Simulation summary

We ran PBEsol on HSE06 geometries on copper on the germanium site (Cu_Ge) in rutile GeO2 (space group P4_2/mnm, No. 136) (charge 0, spin 3/2, about Cs symmetry, nucleus: Cu with 6 O at 1.90 to 1.98 Å, part of the defect and with the most spin) (remark: transition-metal guests' couplings missed their lab check; not a gapped ground state in this method; the orbital term is left out, and may be large) and found that its axial ⁶³Cu hyperfine coupling b (A∥ = a + 2b) is -8.81 MHz.
We ran PBEsol on HSE06 geometries on the copper interstitial next to lutetium on the hafnium site (Cu_i–Lu_Hf) in monoclinic HfO2 (space group P2_1/c, No. 14) (charge +1, spin 1/2, about C1 symmetry, nucleus: Cu with 4 O at 1.90 to 1.92 Å and 2 Hf at 2.55 Å, part of the defect and with the most spin) (remark: transition-metal guests' couplings missed their lab check; the orbital term is left out, and may be large) and found that its axial ⁶³Cu hyperfine coupling b (A∥ = a + 2b) is -202 MHz.
When the copper interstitial next to gallium on the aluminum site (Cu_i–Ga_Al) in corundum (Al2O3) (charge +2, spin 1/2, about C1 symmetry, nucleus: Cu with 6 O at 1.90 to 2.04 Å and 2 Al at 2.24 to 2.25 Å, part of the defect and with the most spin) is calculated with PBEsol on HSE06 geometries (remark: transition-metal guests' couplings missed their lab check; the orbital term is left out, and may be large), the axial ⁶³Cu hyperfine coupling b (A∥ = a + 2b) is 218 MHz.